Ti2Ni2GeSi in No. 160 by HSE06 hybrid DFT → lowest zone-center optical phonon frequency (negative if imaginary) 96.96 cm^-1
cubic ZrAl3 by r2SCAN meta-GGA → lowest zone-center optical phonon frequency (negative if imaginary) 219.2 cm^-1